DFT results

r²SCAN gives the (10-11) face of Sc4NiPt2Zn (R-3m) (top layer Zn, then Sc and, on the other side, top layer Sc, then Pt, Sc and Ni) a mean surface energy of 1.59 J/m² and a mean tensile surface stress averaged over directions of 1.5 N/m.
r²SCAN gives the (0001) face of La3Pd2CuIn3 (P-62m) (top layer La3Cu, then Pd2In3 and, on the other side, top layer Pd2In3, then La3Cu) a mean surface energy of 1.23 J/m² and a mean tensile surface stress averaged over directions of 0.5 N/m.
r²SCAN gives the (111) face of MnCu4Sn (F-43m) (top layer half a plane of Sn, then Cu and, on the other side, top layer half a plane of Sn, then 3 Cu) a mean surface energy of 1.47 J/m² and a mean tensile surface stress averaged over directions of 1.5 N/m.
r²SCAN gives the (11-1) face of Ba2NdRuO6 (C2/m) (top layer O, then NdRuO2 and, on the other side, top layer O, then 2 Ba) a mean surface energy of 1.00 J/m² and a mean tensile surface stress averaged over directions of 0.8 N/m.
r²SCAN predicts that the (100) face of ordered Ba0.5Sr0.5Ag (Amm2) (top layer SrAg, then BaAg and, on the other side, top layer BaAg, then SrAg) has a mean surface energy of 0.53 J/m² and a mean tensile surface stress averaged over directions of 0.5 N/m.
r²SCAN gives the (001) face of Ca5Si3 (I4/mcm) (top layer Si, then 2 Ca and, on the other side, top layer 2 Ca, then CaSi2) a mean surface energy of 1.04 J/m² and a mean tensile surface stress averaged over directions of -0.6 N/m.
r²SCAN predicts that the (100) face of TaNiGa (F-43m) (top layer Ni, then TaGa and, on the other side, top layer TaGa, then Ni) has a mean surface energy of 2.65 J/m² and a mean tensile surface stress averaged over directions of 2.6 N/m.
r²SCAN predicts that the (010) face of Ba8Pt5 (Amm2) (top layer Pt, then Ba and, on the other side, top layer Ba, then Ba and Pt) has a mean surface energy of 0.40 J/m² and a mean tensile surface stress averaged over directions of 0.6 N/m.
r2SCAN+rVV10 predicts that the (10-11) face of La3TiSb5 (P63/mcm) (top layer TiSb2, then La and, on the other side, top layer La, then Sb) has a mean surface energy of 1.02 J/m² and a mean tensile surface stress averaged over directions of 1.4 N/m.
r²SCAN predicts that the (011) surface of CuBSeS (I212121) (ending in S over B and, on the other side, ending in Cu over Se) has a mean surface energy of 0.47 J/m², an empty surface states below conduction bottom of 0.19 eV and a mean tensile surface stress averaged over directions of -0.3 N/m.
r²SCAN gives the (103) face of LaPt2In7 (I4/mmm) (top layer La, then In and, on the other side, top layer In, then In, In and Pt) a mean surface energy of 0.94 J/m² and a mean tensile surface stress averaged over directions of 1.1 N/m.
r2SCAN+rVV10 predicts that the (10-10) surface of SrPtSb (P-6m2) (ending in half a plane of Sr over Pt and, on the other side, ending in half a plane of Sr over Sb) has a mean surface energy of 1.22 J/m² and a mean tensile surface stress averaged over directions of 0.0 N/m.
r2SCAN+rVV10 gives the (20-1) face of Cu2ZnSnTeSe3 (Cm) (top layer Sn, then ZnSe2 and, on the other side, top layer Te, then 2 Cu) a mean surface energy of 0.54 J/m² and a mean tensile surface stress averaged over directions of 0.9 N/m.
r²SCAN gives the (101) face of Ti2Pt2AlSb (I-42d) (top layer half a plane of Pt, then TiSb) a mean surface energy of 1.85 J/m² and a mean tensile surface stress averaged over directions of 2.0 N/m.
r²SCAN predicts that the (100) surface of Mn4CoAl5 (P4/mmm) (ending in 5 Al over Mn4Co and, on the other side, ending in Mn4Co over 5 Al) has a mean surface energy of 2.02 J/m² and a mean tensile surface stress averaged over directions of 1.4 N/m.
r²SCAN predicts that the (110) face of MgCu4In (F-43m) (top layer MgCu2In, then 2 Cu and, on the other side, top layer 2 Cu, then MgCu2In) has a mean surface energy of 1.39 J/m² and a mean tensile surface stress averaged over directions of 0.7 N/m.
r²SCAN gives the (001) face of CoGa3 (P42/mnm) (top layer half a plane of Ga, then Ga and, on the other side, top layer half a plane of Ga, then CoGa) a mean surface energy of 1.18 J/m² and a mean tensile surface stress averaged over directions of 1.2 N/m.
r²SCAN predicts that the (01-12) surface of Pd3Se2 (R32) (ending in half a plane of Pd over Pd and 2 Se) has a mean surface energy of 0.75 J/m² and a mean tensile surface stress averaged over directions of 0.7 N/m.
r²SCAN predicts that the (110) face of CeRu4P12 (Im-3) (top layer half a plane of P, then P and, on the other side, top layer half a plane of P, then Ru2P2) has a mean surface energy of 1.71 J/m² and a mean tensile surface stress averaged over directions of -0.4 N/m.
r²SCAN predicts that the (110) face of cubic Laves phase CaNi2 (top layer CaNi, then Ni and, on the other side, top layer Ni, then CaNi) has a mean surface energy of 1.42 J/m² and a mean tensile surface stress averaged over directions of 0.5 N/m.
r²SCAN gives the (001) face of Al4SiO8 (C2/m) (top layer O, then Al and, on the other side, top layer O, then Si) a mean surface energy of 1.18 J/m² and a mean tensile surface stress averaged over directions of 1.1 N/m.
r²SCAN gives the (101) face of LaNiSi (I41md) (top layer La, then Ni and, on the other side, top layer La, then Si) a mean surface energy of 1.33 J/m² and a mean tensile surface stress averaged over directions of 1.2 N/m.
r²SCAN predicts that the (101) face of Nb3Au2 (I4/mmm) (top layer Au, then Nb and Au and, on the other side, top layer Nb, then Nb) has a mean surface energy of 2.15 J/m² and a mean tensile surface stress averaged over directions of 1.5 N/m.
r²SCAN predicts that the (001) face of Mg7Sn (I4/mmm) (top layer MgSn, then 2 Mg and, on the other side, top layer 2 Mg, then 2 Mg and 2 Mg) has a mean surface energy of 0.71 J/m² and a mean tensile surface stress averaged over directions of 1.3 N/m.
r²SCAN predicts that the (010) face of ZnP2 (Pna21) (top layer P, then P and, on the other side, top layer Zn, then P) has a mean surface energy of 1.00 J/m² and a mean tensile surface stress averaged over directions of 0.8 N/m.
r²SCAN predicts that the (010) face of Pt2NiGe (Fmmm) (top layer Ni, then 2 Pt and, on the other side, top layer Pt2Ge2, then Ni) has a mean surface energy of 1.96 J/m² and a mean tensile surface stress averaged over directions of 2.7 N/m.
r²SCAN predicts that the (101) face of ordered W0.5Mo2.5Al (P-4m2) (top layer half a plane of Al, then WMo and, on the other side, top layer half a plane of Al, then 2 Mo) has a mean surface energy of 3.06 J/m² and a mean tensile surface stress averaged over directions of 3.6 N/m.
r²SCAN predicts that the (110) surface of CdGeAsP (Cc) (ending in half a plane of As over Cd and P and, on the other side, ending in half a plane of As over Cd) has a mean surface energy of 0.70 J/m² and a mean tensile surface stress averaged over directions of 2.0 N/m.
r²SCAN gives the (010) face of V4C3 (Cmmm) (top layer V2C2, then V2C and, on the other side, top layer V2C, then V2C2) a mean surface energy of 2.23 J/m² and a mean tensile surface stress averaged over directions of 3.5 N/m.
r²SCAN predicts that the (100) face of Ti3Pd5 (P4/mmm) (top layer TiPd3, then Ti2Pd2 and, on the other side, top layer Ti2Pd2, then TiPd3) has a mean surface energy of 2.17 J/m² and a mean tensile surface stress averaged over directions of 2.1 N/m.
r²SCAN gives the (001) face of Sc5Se7 (C2/m) (top layer Se, then Sc and, on the other side, top layer Sc, then Se) a mean surface energy of 0.41 J/m² and a mean tensile surface stress averaged over directions of -0.9 N/m.
r²SCAN predicts that the (001) face of Y3VO7 (C2221) (top layer O, then O and YV and, on the other side, top layer Y, then 3 O) has a mean surface energy of 1.27 J/m², a filled surface states above valence top of 0.36 eV and a mean tensile surface stress averaged over directions of 1.2 N/m.